DFT results

[HSE06] Hg4CdS5 (I-4m2): calculated smallest direct gap = 0.680 eV
[HSE06] CaMgAg4 (F-43m, #216): density of states within about 0.2 eV of the Fermi level = 0.449 states/eV per atom
[PBEsol] SrNi2As2 (I4/mmm, #139): resistivity times mean free path, ρλ (along c) = 11.16 10⁻¹⁶ Ω m²
[vdW-DF] Na2LiRhCl6 (R3, #146): shear modulus (Hill average) = 9.32 GPa, Young's modulus (Hill average) = 23.74 GPa, elastic constant C11 = 37.61 GPa, elastic constant C12 = 12.78 GPa, elastic constant C13 = 9.02 GPa
[BLYP] ScRhZn4 (F-43m), +1.2% uniaxial strain along [001]: volume = 15.3 Å³/atom
[HSE06] NbVB2 (Amm2, #38): bulk modulus = 290 GPa
[r²SCAN+D3(BJ)] RbK3SeSO6 (P3m1): volume = 18.9 Å³/atom
[LDA] PbSi4O9 (C2) (remark: doubtful): electron effective mass = 1.39 m_e
[PBE0] ZnAl2SnO6 (P-3m1, #164), (0001)-plane biaxial strain: +0.8%: calculated smallest direct gap = 1.197 eV
[LDA] ordered GeS0.5TeSe0.5 (Cm, #8) (remark: doubtful: it includes the strain energy of another functional's geometry): formation energy = -0.03 eV/atom
[MACE-MPA-0 (machine-learned potential)] PdCu7 (Fm-3m, #225): longitudinal speed of sound in a polycrystal = 4.745 km/s, transverse speed of sound in a polycrystal = 2.378 km/s, elastic Debye temperature = 341.8 K
[GW (G0W0 from HSE06)] In2GaN3 (P-3m1, #164), -1.5% uniaxial deformation along [0001]: calculated smallest direct gap = 1.882 eV
[OFR2] Cu2InSnSb2 (R3m, #160), in the Au2InSnSb2 lattice (remark: doubtful: it relaxed to a cell whose proportions differ from the given one's by over 8%): density of states within about 0.2 eV of the Fermi level = 0.447 states/eV per atom
[HSE06] Na2TiCrTe4 (P2/m, #10): formation energy = -0.89 eV/atom
[r2SCAN] Mo3WO12 (P1), +3% biaxial strain in the (001) plane (remark: doubtful: two programs disagree under PBEsol): longest distance from W to its first shell of neighbours = 2.112 Å, strain normal to the (001) plane = -3.884 %
[PET-OMAD-S (machine-learned potential)] Sc3AuGa2AlGe2 (Amm2): shear modulus (Hill average) = 19.07 GPa, Young's modulus (Hill average) = 53.54 GPa, Poisson's ratio (Hill average) = 0.404, longitudinal speed of sound in a polycrystal = 4.194 km/s, transverse speed of sound in a polycrystal = 1.683 km/s, elastic Debye temperature = 218.0 K
[MGGAC] Sc2AlN3 (Pmmm, #47): hole mass (harmonic mean over directions) = 0.370 m_e
[PBEsol] BaSrMgMoO6 (F-43m, #216): shear modulus (Hill average) = 83.02 GPa, Young's modulus (Hill average) = 207.2 GPa, highest zone-centre vibration of the computed cell = 802.4 cm⁻¹, Poisson's ratio (Hill average) = 0.248, longitudinal speed of sound in a polycrystal = 6.535 km/s, transverse speed of sound in a polycrystal = 3.784 km/s
[SCAN] ordered Zn0.4Cd0.6S0.2Se0.8 (Imm2, #44), (001)-plane biaxial strain: +1.5%: calculated band gap = 1.17 eV
[BLYP] Al2NP (P3m1), -0.5% biaxial strain in the (0001) plane: volume = 15.9 Å³/atom
[LDA] MgTiIrAl (F-43m), +2.4% biaxial strain in the (001) plane: calculated smallest direct gap = 1.209 eV
[PBEsol] CaZn2S2Te (P3m1, #156): elastic constant C44 = -0.17 GPa
[DD-r²SCANH] AuAlS2 (I-42d, #122): calculated smallest direct gap = 2.188 eV
[rVV10] SOBr2 (P21/m): bulk modulus = 12 GPa